Simulation summary

compound; space group; functional; electronic density of states near the Fermi level (within about 0.2 eV) [states/eV per atom]
Hf2W2N3; Imm2; LAK; 0.483